Task: estimate the rev-vdW-DF2 result for Sb_Mo in free-standing monolayer 2H-MoS2 (remark: not checked against measurements).
Answer: formation energy when neutral (from solid Sb and bcc Mo) 5.68 eV

Q: What does DFT-HSE06 give for Y on S's site in free-standing monolayer 2H-WS2 (remark: a lower bound, as the guest's own compounds aren't counted; not checked against measurements)?
A: The formation energy of the neutral defect (W-rich, Y from hcp Y) is 0.59 eV and the formation energy of the neutral defect (S-rich, Y from hcp Y) is 1.96 eV.

Q: What does DFT-HSE06 give for Ti_W in free-standing monolayer 2H-WSe2 (remark: not checked against measurements)?
A: The uncharged-defect formation energy (μ_Ti from hcp Ti, μ_W from bcc W) is -0.68 eV.

Q: What does rev-vdW-DF2 give for Zr on Mo's site beside a vacancy of Se in free-standing monolayer 2H-MoSe2 (remark: not checked against measurements)?
A: The formation energy when neutral (from hcp Zr, bcc Mo and solid Se) is 1.92 eV.

Q: What does r²SCAN+rVV10 give for Hf on Mo's site beside a vacancy of Te in free-standing monolayer 2H-MoTe2 (remark: not checked against measurements)?
A: The formation energy when neutral (from hcp Hf, bcc Mo and solid Te) is 1.55 eV.

Task: estimate the DFT-HSE06 result for Bi on In's site in free-standing monolayer InSe (remark: a lower bound, as the guest's own compounds aren't counted; not checked against measurements).
Answer: In-rich formation energy for charge state q = 0, with bismuth supplied from solid Bi 1.74 eV and Se-rich formation energy for charge state q = 0, with bismuth supplied from solid Bi 0.45 eV

Task: estimate the r²SCAN+rVV10 result for OH on Se's site in free-standing monolayer 1T-PtSe2 (remark: a lower bound, as the guest's own compounds aren't counted; not checked against measurements).
Answer: neutral formation energy, Pt-rich, with O from O2 gas and H from H2 gas -1.02 eV and neutral formation energy, Se-rich, with O from O2 gas and H from H2 gas -0.49 eV